First-principles data

Crystal; System; Functional; Remark; C 1s BE (vs. E_vac of the adsorbate-free surface, one-point calibration to experiment) [eV]
α-cristobalite SiO2(101) surface with 2.4 OSi(CH3)3 and 2.4 OH groups per nm²; "C atom (in a molecule with no bond to the surface; bonded to N and 2 C; C-N 1.35 Å, C-C 1.40 to 1.41 Å) of intact adsorbed benzotriazole, adsorbate coverage of 0.61 per nm²"; PBEsol ΔSCF on r²SCAN+rVV10 geometries; "its lab check passed, but had no case like this; one of several forms of this termination"; 291.03
amorphous HfO2 with a surface fluorine density of 6.7 nm⁻²; "C atom (bonded to 3 H and Si; one of 2 alike) of intact adsorbed SiMe2(NMe2)2, adsorbate coverage of 0.84 per nm²"; r²SCAN ΔSCF on r²SCAN+rVV10 geometries; "its lab check passed, but had no case like this; one small patch, and a learned potential made the glass; the surface is metastable, as it has a lower form"; 290.51